First-principles data

Formula & Method & Remark & Result \\
\hline
AlBrI(a) → AlI(a) + Br(a) on Al3Sc(111)-Al/Sc & harmonic transition-state theory on RPBE//rev-vdW-DF2 & - & log10 k_fwd (s⁻¹) at 200 °C 11.2; log10 k_fwd (s⁻¹) at 300 °C 11.5; log10 k_fwd (s⁻¹) at 400 °C 11.6; lg(k_rev/s⁻¹) at 300 °C, site-normalised, unit coverages 10.1 \\
Hf(NH2)I* + H* → Hf(NH2)* + HI* on HfN(100) (Hf/N termination) & harmonic transition-state theory on rev-vdW-DF2 & this method missed its lab check on barriers; the program warned about an electronic state; close to its periodic image, so may depend on the cell's size; freeing the products takes more than this barrier; probably too high; only an estimate, as no saddle converged; a reactant or product has no intact minimum & 200 °C forward rate constant per site at unit coverages, log10(k/s⁻¹) -14.5; 300 °C forward rate constant per site at unit coverages, log10(k/s⁻¹) -9.5; 400 °C forward rate constant per site at unit coverages, log10(k/s⁻¹) -6.0 \\